1. Fm-3m NaBr(100) on F-43m CuI(110), fit 2: r2SCAN+rVV10 work of separation 0.207 J/m², shortest distance across 2.54 Å, interface dipole -0.621 eV
2. trigonal PdTe₂(0001)/orthorhombic MoO₃(100) stack: r2SCAN+rVV10 (remark: this method failed a lab check: work of separation) work of separation 0.369 J/m²
3. Fm-3m LiCl(100) on P-3m1 SrZn2P2(0001): r2SCAN+rVV10 work of separation 0.398 J/m², shortest distance across 2.66 Å, interface dipole -0.601 eV
4. orthorhombic CaTiO₃(001)/cubic GaAs(110) stack: r2SCAN+rVV10 work of separation 1.24 J/m², shortest distance across 1.97 Å, interface dipole -1.74 eV
5. cubic PrCd(100)/cubic BaZrO₃(100) stack: r2SCAN+rVV10 (remark: this method failed a lab check: work of separation) work of separation 1.85 J/m²
6. Pnma SrHfO3(010) on C2/m Al2O3(100): r2SCAN+rVV10 work of separation 2.13 J/m², shortest distance across 1.92 Å, interface dipole -1.07 eV
7. hexagonal LaZn₅(0001)/cubic Ar(111) stack: r2SCAN+rVV10 (remark: this method failed a lab check: work of separation) work of separation 0.141 J/m²
8. cubic CaS(100)/cubic CsPbCl₃(100) stack: r2SCAN+rVV10 work of separation 0.671 J/m², shortest distance across 2.83 Å, interface dipole -0.267 eV